DFT results

We ran DFT-r2SCAN on Ag1 Co2 Rh1 (space group P3m1) and found that its DOS within ~0.4 eV of EF is 0.778 states/eV per atom, its degree of spin polarisation around EF is -48.02 % and its highest spin moment of any atom is 2.086 μ_B.

When an O_i^{0} center in Ag2 Cl6 Rh1 (space group R-3) (36 atoms/cell) is calculated with DFT-r2SCAN, the DOS within ~0.4 eV of EF is 0.649 states/eV per atom.

When a P_Ti center in Ca1 O4 Ti2 (space group Cmcm) (12.5% P substitution) is calculated with DFT-r2SCAN, the DOS within ~0.4 eV of EF is 0.352 states/eV per atom.

When a Si_Sb center in Cu1 Hf5 Sb3 (space group P6_3/mcm) (on 1 of 12 sublattice sites) is calculated with DFT-HSE06, the DOS within ~0.4 eV of EF is 0.445 states/eV per atom.

When As substituting for N (next to 3 Ta and 2 Y) in YTa2N4 (space group Cmcm) (1 in 24) is calculated with DFT-PBEsol, the DOS within ~0.4 eV of EF is 0.181 states/eV per atom.

We ran DFT-HSE06 on a Rh_Pt center in platinum (space group I4/mmm) (on 1 of 32 sublattice sites) and found that its DOS within ~0.4 eV of EF is 0.873 states/eV per atom.

When Pd substituting for Ta (site 1 of 2) in 4Hb-TaS2 (space group P63/mmc) (1 in 12) is calculated with DFT-r2SCAN, the DOS within ~0.4 eV of EF is 0.492 states/eV per atom.

We ran OFR2 on a B_i^{0} center in Nb5 O8 Sr1 (space group P4/m) (28 atoms/cell) and found that its DOS within ~0.4 eV of EF is 0.194 states/eV per atom.

We ran r²SCAN+SOC on a neutral Ga-on-Pt antisite in Ti3Pt2Ga (space group P4/mmm) (24-atom cell) and found that its DOS within ~0.4 eV of EF is 0.881 states/eV per atom.

When a Bi_i^{0} center in Bi3 Cu1 Hf2 (space group P-4m2) (24 atoms/cell) is calculated with optB88-vdW, the DOS within ~0.4 eV of EF is 0.453 states/eV per atom.

When Ag1 Ga2 Sc2 (space group P4/mbm) is calculated with rev-vdW-DF2, the DOS within ~0.4 eV of EF is 0.657 states/eV per atom.

When Ta substituting for Zr in L12 ZrAl3 (space group Pm-3m) (1 in 8) is calculated with DFT-r2SCAN, the DOS within ~0.4 eV of EF is 0.425 states/eV per atom.

We ran revTPSS on O3 Se1 Zn2 (space group Pn-3m) and found that its DOS within ~0.4 eV of EF is 0.809 states/eV per atom.

We ran DFT-HSE06 on an Ag_Pd^{0} center (next to 4 Ag, 2 Bi and 6 Pd) in Ag2 Bi1 Pd5 (space group C2/m) (32 atoms/cell) and found that its DOS within ~0.4 eV of EF is 0.309 states/eV per atom.

We ran HSE06+D3(BJ) on a Cu_In center in Bi2Te3-type indium(III) telluride (on 1 of 14 sublattice sites) and found that its DOS within ~0.4 eV of EF is 0.302 states/eV per atom.

When a Sb_W center (site 1 of 3) in Nb1 Se7 Te1 W3 (space group P3m1) (on 1 of 9 sublattice sites) is calculated with r²SCAN+D3(BJ)-ATM, the DOS within ~0.4 eV of EF is 0.316 states/eV per atom.

When Ge3 Ir2 Ti3 (space group P-62m) is calculated with DFT-PBEsol, the DOS within ~0.4 eV of EF is 0.621 states/eV per atom.

We ran DFT-r2SCAN on Au substituting for Ni (next to 4 Ni, 4 Pd and 4 Pt) in FePtPd2Ni4 (space group Pmmm) (1 in 16) and found that its DOS within ~0.4 eV of EF is 0.872 states/eV per atom, its degree of spin polarisation around EF is -63.10 %, its total spin moment ms of the cell is 28.84 μ_B and its highest spin moment of any atom is 3.332 μ_B.

We ran DFT-HSE06 on a Pt_Co center (site 5 of 5) in Co5 Fe2 Ni3 (space group P3m1) (20% Pt substitution) and found that its DOS within ~0.4 eV of EF is 0.366 states/eV per atom, its degree of spin polarisation around EF is -40.15 %, its total spin moment ms of the cell is 16.41 μ_B and its highest spin moment of any atom is 3.178 μ_B.

We ran DFT (LDA) on Cu2 O4 Zn1 (space group Fd-3m) and found that its DOS within ~0.4 eV of EF is 0.749 states/eV per atom, its degree of spin polarisation around EF is 3.30 % and its highest spin moment of any atom is 0.569 μ_B.

When an Au_Zn center in Cr1 Pd6 Zn1 (space group Pmmm) (on 1 of 4 sublattice sites) is calculated with DFT-PBEsol, the DOS within ~0.4 eV of EF is 1.030 states/eV per atom, the total spin moment ms of the cell is 0.000 μ_B and the highest spin moment of any atom is 2.776 μ_B.

We ran DFT-HSE06 on a V_Mn^{0} center in Mn1 Ni2 Sc2 (space group C2/m) (30 atoms/cell) and found that its DOS within ~0.4 eV of EF is 0.521 states/eV per atom, its degree of spin polarisation around EF is -0.96 %, its total spin moment ms of the cell is 4.685 μ_B and its highest spin moment of any atom is 4.186 μ_B.

When a La_Y center in Ga2 Y1 Zn2 (space group I4/mmm) (20% La substitution) is calculated with optB88-vdW (remark: doubtful: differences from other cells or methods may come from unequal k-meshes, smearings or other settings), the DOS within ~0.4 eV of EF is 0.279 states/eV per atom.

When O9 Pb1 Ti8 (space group R3m) (pair in the middle configuration) is calculated with DFT-HSE06, the DOS within ~0.4 eV of EF is 0.188 states/eV per atom.

We ran DFT-HSE06 on a Pd_Si center in Hf3 Si2 (space group P4/mbm) (4.17% Pd substitution) and found that its DOS within ~0.4 eV of EF is 0.510 states/eV per atom.

When TaSnSe2 (space group P63/mmc) is calculated with OFR2 (remark: doubtful), the DOS within ~0.4 eV of EF is 0.413 states/eV per atom.

We ran DFT-PBEsol on Au substituting for Ag (next to 8 Ag and 4 Zn) in Ag4Zn (space group C2/m) (1 in 28) and found that its DOS within ~0.4 eV of EF is 0.258 states/eV per atom.

When Ca2HfIr3 (space group P63/mmc) is calculated with r²SCAN-L, the DOS within ~0.4 eV of EF is 0.636 states/eV per atom.

When Ca2NiSn2 (space group C2/m) is calculated with optB86b-vdW, the DOS within ~0.4 eV of EF is 0.552 states/eV per atom.

We ran DFT-HSE06 on a Bi_Pt center (next to 1 S, 1 Se and 4 Te) in ordered PtS0.25SeTe0.75 (space group P1) (on 1 of 8 sublattice sites) and found that its DOS within ~0.4 eV of EF is 0.199 states/eV per atom.

We ran DFT-r2SCAN on a Zn_Ti center in ordered Zr0.5Ti0.5Se2 (space group P2/m) (on 1 of 4 sublattice sites) and found that its DOS within ~0.4 eV of EF is 0.353 states/eV per atom.

We ran DFT-HSE06 on a V_Pd^{0} center in La1 Mg10 Pd2 (space group P-1) (26 atoms/cell) and found that its DOS within ~0.4 eV of EF is 0.469 states/eV per atom.